Computed values

We ran r2SCAN on a Zn atom (bonded to 4 O; 3.67 Å from the defect) at an O vacancy holding two H (charge 0; as two H on metals; the missing O was bonded to 3 In and 1 Zn; nearest metals In at 2.0 Å, In at 2.1 Å, In at 2.4 Å, Zn at 2.7 Å and In at 3.3 Å) in amorphous In-Zn oxide (In:Zn = 2:1) (remark: not checked against measurements; a learned potential made the glass; with the core hole its sign may differ) and found that its Zn 1s XPS binding energy shift (initial-state approximation) referenced to the mean of all Zn sites in the defect-free film is 0.24 eV and its Zn 1s binding energy shift in the initial-state approximation, relative to the same atom without the defect is 0.07 eV. When F on the O site complexed with Al on the Ge site in α-quartz GeO₂ in P3₁21 (charge +1, spin 1/2, about C1 symmetry, nucleus: F with 1 Al at 1.77 Å and 1 Ge at 1.88 Å, part of the defect, 2.87 Å from the atom with the most spin) is calculated with HSE06 (remark: HSE06, which gave the structure, may spread the hole too far; in a test radical the isotropic part was over 25% off the all-electron value), the ¹⁹F isotropic hfc constant is -8.54 MHz and the ¹⁹F axial hyperfine parameter (A∥ − a_iso)/2 is 1.23 MHz. When a surface O atom (bonded to H and Ta, and to Zr of the adsorbate; donating an H bond to O; 1.2 Å below the adsorbate-free surface's top heavy atom) beside the adsorbed product of the step O-H* + Zr(NEtMe)4 → O-Zr(NEtMe)3* + HNEtMe on amorphous Ta2O5 with 4.7 OH per nm² (coverage 0.79 per nm²) is calculated with r²SCAN ΔSCF on r²SCAN+rVV10 geometries (remark: its lab check passed, but had no case like this; one small patch, and a learned potential made the glass; the surface is metastable, as it has a lower form; the product may have lower forms), the binding energy E_b of the oxygen 1s level with respect to the vacuum level of the surface without adsorbates (calibrated to one measured line) is 536.25 eV, the O 1s CLS relative to the substrate component is 1.02 eV, the initial-state term of ΔE_B(O 1s) relative to the substrate line is 0.26 eV and the O 1s final-state shift vs. the substrate line is 0.76 eV. When InCl₂(H₂O)-NH₂ dissolved in water (pre-attack state, target bond denoted by the dash) is calculated with ωB97M-V/SMD//B3LYP-D4, the In(central)–N(leaving) Wiberg index is 0.40, the net atomic charge of the indium centre from intrinsic atomic orbitals is 1.39 e, the IAO partial charge of the leaving nitrogen atom is -0.82 e, the orbital energy of the HOMO is -10.708 eV and the E_LUMO (possibly a diffuse state) is 0.014 eV. We ran RPBE//r²SCAN+rVV10 on the etch reaction GaF3(s) + THF(g) → GaF3(THF)(g) of bulk GaF₃ crystal in R-3c (remark: only r2SCAN+rVV10 has a lab check's verdict) and found that its overall reaction energy per atom removed is 0.26 eV. We ran rev-vdW-DF2 on the band of the bend of OH bonded to Si (mixed with the Si-O stretch of OH bonded to Si; motion of the slab's own bonds; one mode per cell) on a-SiO₂ with OSi(CH3)3 and OH surface densities of 2.1 and 2.1 nm⁻² (simulation cell of 1.5 nm²) (remark: not checked against measurements; one small patch, and a learned potential made the glass) and found that its IR band intensity per simulation cell (electric field along the surface normal) is 0.0 km/mol. We ran optB88-vdW//rev-vdW-DF2 on the reaction Pt(CH3)(cod)* → Pt(cod)* + CH3* on Pt(111) (cod: 1,5-cyclooctadiene) (remark: the same calculation in rev-vdW-DF2 missed its lab check) and found that its activation energy from the adsorbed reactant is 0.50 eV. When an O atom (bonded to 4 In; 3.06 Å from the defect) at an O vacancy holding one H (charge -1; as H on metal; the missing O was bonded to 4 In; nearest metals In at 1.6 Å, In at 2.0 Å, In at 2.3 Å, In at 2.7 Å and In at 3.8 Å) in amorphous In-Ga-Zn-O (In:Ga:Zn = 4:1:1) is calculated with r2SCAN (remark: not checked against measurements; a learned potential made the glass; it may ionize in a larger cell; metals trap two of the electrons, and in HSE06 such forms are almost never as stable as charge +1; without the cell's charged background, about 0.2 eV higher per unit of positive charge; with the core hole its sign may differ), the O 1s XPS binding energy shift (initial-state approximation) referenced to the mean of all O sites in the defect-free film is 0.06 eV and the O 1s binding energy shift in the initial-state approximation, relative to the same atom without the defect is -0.17 eV. We ran HSE06 on Hf on the Si site complexed with Hf on the Si site in β-Si₃N₄ in P6₃/m (most stable geometry for each charge state) (remark: not checked against measurements) and found that its lowest principal value of the elastic dipole tensor for q = -2, E_F = E_VBM (positive = expansive) is 26.5 eV, its elastic dipole P_mid (intermediate eigenvalue, positive for outward expansion of the crystal), charge -2, E_F = VBM is 39.9 eV and its largest elastic dipole eigenvalue at charge -2, Fermi energy at the valence-band maximum (positive if the lattice expands) is 50.4 eV. When an O atom (bonded to 4 Zn; 3.76 Å from the defect) at an O vacancy (charge +2; the missing O was bonded to 4 Zn; nearest metals Zn at 2.2 Å, Zn at 2.4 Å, Zn at 2.5 Å, Zn at 2.8 Å and Zn at 3.5 Å) in a-In-Zn-O (cation ratio In:Zn = 1:3) is calculated with r2SCAN (remark: such values missed their lab check; a learned potential made the glass), the NQCC C_Q for ¹⁷O is 2.08 MHz and the electric field gradient asymmetry parameter is 0.72. When the reaction Si-O + NH3 → Si-NH2 + H-O of one molecule with one Si-O bond in amorphous ZrSiO4 (at one 1.64 Å bond picked as typical, with the attacked Si bonded to 4 O, and the leaving O to 1 Si and 2 Zr at angles of 113° and 132° to the bond) is calculated with r²SCAN+rVV10 (remark: barely checked against measurements; a learned potential made the glass; other bonds change too; probably about 0.2 eV too low, to judge by coupled cluster on molecules; the search is unsure in glasses with a metal), the energy of the activated complex relative to the free gas and the bare glass is 1.99 eV. When hexagonal MoS₂ (2H, P63/mmc) with 6.25% Cl occupancy of the S site (2.3×10²¹ Cl atoms/cm³) (bulk layered, fixed cell of the undoped crystal (r2SCAN+rVV10), periodic neutral dopants, 3m site, SOC excluded) is calculated with r²SCAN on r²SCAN+rVV10 geometries (remark: not checked against measurements; another form is close in energy, and other methods may prefer it; its carriers are neither clearly free nor bound), the energy of the conduction valley at K relative to the band edge in the undoped host is 0.064 eV and the doping-induced change in the K conduction-valley energy relative to the CBM is 0.124 eV.